r²SCAN predicts that Na3Zn2SbO6 (C2/m) has a hole effective mass along the b axis of 2.3 m_0, an a-axis hole effective mass of 2.4 m_0 and an effective hole mass along the ab-plane normal of 43 m_0.